First-principles data

compound & functional & density [g/cc] & E_compound − E_competing phases [meV/atom] & crystal binding energy relative to isolated atoms [eV per atom] & experiment \\
\hline
defect chalcopyrite CdAl2Te4 & r2SCAN+rVV10 & 4.97 & -26 & 3.25 & density 5.1 g/cm³ (defect chalcopyrite, structure uncertain) \\